{"formula": "N₂TaTi", "sg": "P-6m2", "xc": "LDA", "formation energy from the elements [eV/atom]": -1.8}
{"formula": "TiMoCN", "sg": "P3m1", "xc": "rev-vdW-DF2", "formation energy from the elements [eV/atom]": -0.7}
{"formula": "BaBi₂Mg₂", "sg": "P-3m1", "xc": "PBE", "remark": "doubtful: it includes the strain energy of another functional's geometry", "formation energy from the elements [eV/atom]": -0.6}
{"formula": "Ni₄YZn", "sg": "Cmmm", "xc": "MACE-MPA-0 (machine-learned potential)", "formation energy from the elements [eV/atom]": -0.4}
{"formula": "B₄CdOs₄Pb", "sg": "Cmmm", "xc": "PET-OMat-S (machine-learned potential)", "formation energy from the elements [eV/atom]": 0.3}
{"formula": "Hg5S4Se", "sg": "R3m", "xc": "PBE+D3", "remark": "doubtful: it includes the strain energy of another functional's geometry", "formation energy from the elements [eV/atom]": -0.2}
{"formula": "ReS₂Te₂V", "sg": "P-6m2", "xc": "LDA", "remark": "doubtful: it includes the strain energy of another functional's geometry", "formation energy from the elements [eV/atom]": -0.5}
{"formula": "Nb₅Se₄", "sg": "I4/m", "xc": "vdW-DF", "remark": "doubtful: it includes the strain energy of another functional's geometry", "formation energy from the elements [eV/atom]": -0.6}